Simulation summary

| formula | theory | remark | result |
|---|---|---|---|
| rhombohedral RbDyO2(10-11)/tetragonal AgInS2(110) heterojunction, fit 2 | r2SCAN+rVV10 with HSE06 band edges | 4f levels left out | valence band offset of RbDyO2 with respect to AgInS2 -0.339 eV; conduction band offset of RbDyO2 with respect to AgInS2 3.24 eV |
| monoclinic PaOBr3(001)/cubic InP(110) heterojunction | r2SCAN+rVV10 with HSE06 band edges | - | valence band offset of PaOBr3 with respect to InP -1.81 eV; conduction band offset of PaOBr3 with respect to InP -0.393 eV |